monoclinic HfO2 in P21/c, In on Hf's site next to interstitial Li, charge +1, spin 1/2, about C1 symmetry / DFT-HSE06 / net spin on all the Hf atoms: -0.04 electrons / net spin on all the In atoms: 0.00 electrons / net spin on all the Li atoms: 0.00 electrons / net spin on all the O atoms: 1.04 electrons